| Compound | Symmetry | Functional | Remark | Result |
|---|---|---|---|---|
| triclinic ordered Zr0.75Ti0.25Mn2 | No. 1 | r²SCAN | - | smallest manganese–manganese separation d_min 2.50 Å; Ti–Mn nearest-neighbor distance 2.88 Å; Zr–Mn nearest-neighbor distance 2.89 Å |
| orthorhombic Sr2Pd4Bi3 | No. 64 | r²SCAN | - | Re εr at 633 nm wavelength -2.9; imaginary part of the dielectric function at 633 nm 13 |
| Sc6RuP2 | P-62m | r²SCAN | - | Re εr at 633 nm wavelength -0.24; imaginary part of the dielectric function at 633 nm 11 |
| rhombohedral Nb3CrFe8 | No. 160 | r²SCAN | - | Vzz(Cr) 0.31 ×10²¹ V/m²; (Vxx − Vyy)/Vzz at the Cr site 0.00; Cr quadrupolar coupling constant CQ (absolute value) 1.11 MHz; max. NQR freq. (Cr) 0.554 MHz |
| monoclinic KCe(CO3)2 | No. 15 | r2SCAN+U | - | magnetic moment 0.10 μB per atom |
| monoclinic SrCPH6I3 | No. 6 | r²SCAN | - | electron effective mass in a direction tilted 7 degrees from the a axis 0.51 m_0; electron effective mass along a direction 7° from the reciprocal axis c* 0.57 m_0; me* along b 0.62 m_0 |
| monoclinic ZrTeSe4 | No. 12 | r2SCAN+SOC | - | r2SCAN Eg w/ SOC 0.60 eV |
| YRhIn5 | P4/mmm | r²SCAN | - | Im ε_inter at ħω = 3 eV 13; Im ε_inter at ħω = 5 eV 6.7 |
| Mg2FeMoO6 | P1 | r2SCAN+U | - | me* 3.40 m_0 |
| tetragonal MnPa2MoO8 | No. 119 | r2SCAN+U shifted to the HSE06 gap | - | lowest photon energy with direct absorption coefficient α_dir ≥ 1 μm⁻¹ 3.63 eV; calculated energy difference ΔE (absorption onset minus band gap) 0.50 eV; lowest photon energy with direct absorption coefficient α_dir ≥ 10 μm⁻¹ 3.96 eV; coefficient of direct absorption for 589 nm light 0.00 per μm; η_max of an ideal 0.5 μm thick solar cell (direct transitions only) 0.9 % |
| Sr2RhAl3 | P63/mmc | r²SCAN | - | smallest aluminum–aluminum separation d_min 2.67 Å; Rh–Al nearest-neighbor distance 2.71 Å; Sr–Al nearest-neighbor distance 3.26 Å |
| trigonal Ca2Cu7Al12 | No. 147 | r²SCAN | - | Im ε_inter at ħω = 3 eV 15; Im ε_inter at ħω = 5 eV 4.6 |
| trigonal Ba3CaTc2N6 | No. 164 | r²SCAN | - | electron effective mass in the ab plane 1.4 m_0; electron effective mass along c 1.4 m_0 |
| tetragonal Mg2IrGe2 | No. 127 | r²SCAN | - | Im ε_inter at ħω = 0.5 eV 12; Im ε_inter at ħω = 0.75 eV 7.3; Im ε_inter at ħω = 1 eV 6.4; Im ε_inter at ħω = 1.25 eV 8.3; Im ε_inter at ħω = 1.5 eV 11; Im ε_inter at ħω = 2 eV 14 |
| orthorhombic Ag6InBi | No. 25 | r²SCAN | - | average atomic basin volume of silver from Bader analysis 18.7 Å3; average atomic basin volume of indium from Bader analysis 19.3 Å3; average atomic basin volume of bismuth from Bader analysis 24.3 Å3 |
| LaZn3 | R-3m | r²SCAN | - | reflectivity (450 nm) 65 %; reflectivity (550 nm) 64 %; reflectivity (633 nm) 65 %; reflectivity (650 nm) 65 % |
| Sr4YTe5 | I4/m | r2SCAN+rVV10 | - | bulk modulus K 42 GPa |
| orthorhombic K3Ga2Sb2 | No. 71 | r2SCAN+rVV10 | - | density of states at the Fermi level 0.26 per eV per atom |
| tetragonal NdPS4 | No. 142 | r2SCAN shifted to the HSE06 gap | 4f levels left out | lowest photon energy with direct absorption coefficient α_dir ≥ 1 μm⁻¹ 3.34 eV; calculated energy difference ΔE (absorption onset minus band gap) 0.03 eV; lowest photon energy with direct absorption coefficient α_dir ≥ 10 μm⁻¹ 4.07 eV; coefficient of direct absorption for 589 nm light 0.00 per μm; η_max of an ideal 0.5 μm thick solar cell (direct transitions only) 1.9 % |
| tetragonal Hf4NiSi | No. 124 | r²SCAN | - | average atomic basin volume of hafnium from Bader analysis 17.7 Å3; average atomic basin volume of nickel from Bader analysis 17.9 Å3; average atomic basin volume of silicon from Bader analysis 20.6 Å3 |
| monoclinic C15H11NO2 | No. 4 | HSE06 | - | calculated energy band gap 2.74 eV |
| monoclinic Ca5Au2 | No. 15 | r²SCAN | - | bulk modulus K 31 GPa |
| Sr2PdZnN | P21/m | r²SCAN | - | C11 77.3 GPa; C12 48.8 GPa; C13 30.4 GPa; C22 71.1 GPa; C23 40.6 GPa; C33 71.3 GPa |
| FeSnOS | P4/nmm | r²SCAN | - | B/G 1.71; longitudinal wave speed cL 4.52 km s⁻¹; shear sound velocity 2.59 km s⁻¹; Debye sound velocity vD 2.88 km s⁻¹; Debye temperature TD 330 K; minimum phonon thermal conductivity 0.80 W/(m K) |